Crystal	Symmetry	Case	Method	Remark	Average electron effective mass [m_0]
CaBe2CS	P3m1, #156	-	DFT (PBE)	doubtful	0.61
RbKNiF6	F-43m	-	DFT (PBEsol)	-	2.90
Zr2SnPtS8	C2/m, #12	2D sheet, 2 layers	PBE+D3(BJ)	doubtful	0.56
CsRbScInF6	F-43m, #216	-	DFT (r2SCAN)	-	1.00
Ag3In2BiO6	C2/m, #12	-	PBE+D3	-	0.91
TaNbN2	C2, #5	-	DFT (PBEsol)	doubtful	0.46
ZrPtS2Se2	Pm, #6	-	r²SCAN+D3(BJ)	-	0.39
Sn2SSe3	C2/m, #12	2D sheet, 2 layers	PBE+D3(BJ)	doubtful	0.32
HfZrSiGeO8	I-4m2, #119	-	RPBE	-	0.63
ZnSiO3	C2/m, #12	-	DFT (LDA)	-	0.34
CsK3Se6	Cm, #8	-	DFT (LDA)	-	0.56
CdTiCl6	C2, #5	-	LAK	doubtful	2.76
Cd2In3GaS8	C2, #5	-	DFT (r2SCAN)	-	0.23
MoTeSe	-	2D sheet	DFT (r2SCAN)	-	0.58
Al4Sb3As	P-43m, #215	-	DFT (PBE)	-	0.17
Mg2Cd2CaZnO6	Cm, #8	-	PBEsol+D3(BJ)	-	0.25